Q: What does vdW-DF-cx give for CuAlSnTe4 (space group I-4) (remark: doubtful: it includes the strain energy of another functional's geometry)?
A: The ΔHf is -0.19 eV atom⁻¹.

Q: What does DFT (r2SCAN) give for Ag2SbTe (space group P-6m2, No. 187)?
A: The ΔHf is 0.07 eV atom⁻¹.

Q: What does MACE-MPA-0+D3(BJ) (machine-learned potential) give for K3NaS4O10 (space group Pm, No. 6)?
A: The ΔHf is -1.81 eV atom⁻¹.

Task: estimate the AM05 result for Ag2CdGeS2TeSe (space group P1, No. 1) (remark: doubtful: it includes the strain energy of another functional's geometry).
Answer: ΔHf -0.22 eV atom⁻¹